Calculated properties

an O vacancy with added F near the interface of Al2O3 on In-terminated InAs(001), 0.4 Å into the amorphous Al2O3 from interface 1, the upper cation-terminated (001) face of InAs against Al2O3 / r2SCAN (remark: one site in one model; one charge is only metastable; includes a wider rearrangement of the stack; the same calculation in HSE06 missed its lab check) / transition level above valence band of InAs (+1/-1) 1.01 eV